| compound | symmetry | theory | magnitude of e²qQ/h at the Pd site [MHz] | highest Pd NQR frequency [MHz] | EFG tensor eigenvalue Vzz for Sn [×10²¹ V/m²] | EFG asymmetry parameter η at the Sn site |
|---|---|---|---|---|---|---|
| Ba2Pd3Sn | R-3m, rhombohedral | r²SCAN | 124 | 36.4 | 8.58 | 0.00 |